{"compound": "potassium phosphide (K3P)", "space_group": "P63/mmc, no. 194", "method": "PBE0@PBE", "calculated band gap [eV]": 1.7}
{"compound": "ordered Sn0.5Ge0.5Sb2Te4", "space_group": "C2/m, no. 12", "system": "two-dimensional (2D) nanosheet, 2-layer stack", "method": "LDA", "ionization potential [eV]": 4.9}